Ni3Ag4 (I4/mmm)
functional: DFT (PBEsol)
ΔH_f: 0.2 eV per atom

ordered Sc0.5In0.5N (R-3m, no. 166)
functional: r2SCAN meta-GGA
remark: doubtful: it includes the strain energy of another functional's geometry
ΔH_f: -1.1 eV per atom

cubic perovskite barium hafnium sulfide
functional: DFT (PBE)
ΔH_f: -1.8 eV per atom

YAlO3 (R32)
functional: MACE-MPA-0+D3(BJ) (machine-learned potential)
ΔH_f: -3.3 eV per atom
lab value: YAlO3 (perovskite, Pnma): formation enthalpy = -1813.4 kJ/mol, or -3.7589 eV/atom (298 K)

GaAlPBi (P1, no. 1)
functional: PET-OMat-S (machine-learned potential)
ΔH_f: -0.1 eV per atom

orthorhombic dicobalt phosphide
functional: vdW-DF-C09
remark: doubtful: it includes the strain energy of another functional's geometry
ΔH_f: -0.6 eV per atom
lab value: formation enthalpy = -44.8 kcal/mol, or -0.648 eV/atom (298 K)

InGa2Sb2As (Imm2, no. 44)
functional: DFT (PBE)
remark: doubtful: it includes the strain energy of another functional's geometry
ΔH_f: -0.2 eV per atom

Ag3Cu2NiSn2 (Amm2, no. 38)
functional: DFT (PBEsol)
ΔH_f: 0.0 eV per atom

NiPdSi2 (Pmn21)
functional: PET-OMat-S (machine-learned potential)
ΔH_f: -0.5 eV per atom

TaNb5N6 (P-6m2)
functional: DFT (PBE)
ΔH_f: -1.1 eV per atom

Pb3C2Ge (C2221, no. 20)
functional: MACE-MPA-0 (machine-learned potential)
ΔH_f: 1.1 eV per atom

yttrium scandate (P2/m, no. 10)
functional: rSCAN
remark: doubtful: it includes the strain energy of another functional's geometry
ΔH_f: -3.8 eV per atom